Simulation summary

Q: What does HSEsol give for Pb₂SnTiSe₆ (lead tin titanium selenide) (Pmm2)?
A: The calculated Eg is 0.00 eV.

Task: estimate the GGA-PBE result for Ge₃Si₃N₈ (P6̄) ((0001) in-plane biaxial strain of +3.6%).
Answer: a-axis length 8.170 angstrom, c-axis lattice parameter 2.979 angstrom, ρ_calc 3.995 g/cc, mean NN distance 1.807 angstrom, distance from nitrogen to the closest atom in its first coordination shell 1.779 angstrom and first-shell N bond distance (max.) 1.926 angstrom

Task: estimate the GGA-PBEsol result for Pb₄C₃Ge (P4̄m2) ((001) in-plane biaxial strain of +3%) (remark: doubtful).
Answer: strain-induced change in total energy 11.17 meV atom⁻¹

Task: estimate the GFN1-xTB (tight binding) result for SnGe (tin germanide) (F4̄3m).
Answer: V/N 28.3 A^3/atom

Q: What does HSE06@PBE give for SrI2 (Pnma) (-1.5% uniaxial strain along [100])?
A: The calculated Eg is 4.74 eV.

Q: What does GGA-PBE give for Mg₂CdSnO₄ (magnesium cadmium tin oxide) (P4mm)?
A: The V/N is 15.3 A^3/atom.

Task: estimate the WC result for TaRh₃ intermetallic (Pm3̄m) (at the lattice parameters of TaCo₃).
Answer: calculated Eg 0.00 eV

Q: What does GGA-PBEsol give for Ba₂HfZrO₆ (barium hafnium zirconium oxide) (P4/mmm)?
A: The bulk modulus is 169 GPa.

Q: What does GGA-PBE give for RbAsF₆ (R3̄)?
A: The low-frequency dielectric constant is 4.7.

Task: estimate the GGA-PBEsol result for La2ScTa (Pmm2) (on the lattice of La2ScV).
Answer: calculated Eg 0.00 eV

Task: estimate the GGA-PBE result for TiSeN₂S (I4̄m2).
Answer: heat of formation 0.05 eV/atom

Q: What does GGA-PBEsol give for AgSn2 (I4/mmm)?
A: The DOS within ~0.2 eV of EF is 0.389 states/eV per atom and the avg. Fermi velocity vF is 9.800 10⁵ m/s.

Q: What does GGA-PBEsol give for AuAl intermetallic (Fd3̄m)?
A: The wavenumber of the lowest-lying optical phonon at the Brillouin zone centre (negative if imaginary) is 67.39 cm⁻¹.

Q: What does GGA-PBE give for rhombohedral Ni₃S₂?
A: The a-axis length is 5.725 angstrom, the c-axis lattice parameter is 7.131 angstrom, the ρ_calc is 5.912 g/cc, the mean NN distance is 2.255 angstrom, the distance from nickel to the closest atom in its first coordination shell is 2.255 angstrom and the first-shell Ni bond distance (max.) is 2.537 angstrom.
When Ni3S2 (R32) is measured, a = 5.746, c = 7.134 Å (heazelwoodite, rhombohedral) and the density is 5.87 g/cm³ (heazlewoodite, calculated from X-ray cell).

Q: What does GGA-PBEsol give for LaGe₂ (lanthanum germanide) (P3̄m1)?
A: The ρ_calc is 6.790 g/cc, the mean NN distance is 2.750 angstrom, the a-axis length is 4.352 angstrom, the c-axis lattice parameter is 4.236 angstrom and the average distance from the La site to its 6 nearest neighbors is 3.164 angstrom.
As measured, LaGe2 (α-ThSi2 type, I41/amd) has a density of 7.059 g/cm³ (pycnometric).

Task: estimate the r²SCAN result for ScTaO₄ (scandium tantalum oxide) (I4̄m2).
Answer: electron effective mass m* 0.52 m_e